First-principles data

At the r²SCAN+rVV10+SOC level, a 2D sheet of ReTe2 (P-1) (2L) shows a CBM depth below vacuum of 3.86 eV.